* WTlOCl<sub>4</sub> (No. 12): r2SCAN+rVV10 (remark: doubtful: a missing or small moment may come from starting with too little spin, or none) E<sub>form</sub> -1.39 eV atom⁻¹
* ThSi2-type BaGe<sub>2</sub> (No. 141): HSE12s calculated band-gap energy 0.00 eV; vs experiment: BaGe2 (orthorhombic, Pnma): band gap 1.0 eV
* Mn<sub>5</sub>Ga<sub>2</sub>Ge (No. 119), biaxial ε<sub>∥</sub> = +1%, (001) plane: PBEsol (remark: not the ground state) relative change in the (001) interplanar spacing -1.775 %
* CdClI (P21/m), +1.2% uniaxial strain along [001]: LDA orientationally averaged effective hole mass (harmonic average) 0.713 m0
* Ca<sub>4</sub>SbBr<sub>5</sub> (No. 12): HISS calculated direct gap E<sub>g</sub>,dir 2.439 eV, orientationally averaged effective hole mass (harmonic average) 0.570 m0
* TlErS2 (P63/mmc): PBEsol total magnetic moment per atom 0.73 μB/atom
* orthorhombic NbWTi2O8 (#21): LAK (remark: doubtful: it includes the strain energy of another functional's geometry) E<sub>form</sub> -2.76 eV atom⁻¹
* AuS2Cl (C2221), +1% uniaxial strain along [100]: HSE06+D3 cell parameter a 8.295 angstrom, b lattice parameter 10.89 angstrom, calculated density 4.872 g cm⁻³, average nearest-neighbor distance 2.159 angstrom, shortest Au–neighbor distance in the first coordination shell 2.339 angstrom, longest Au bond length in the first coordination shell 2.474 angstrom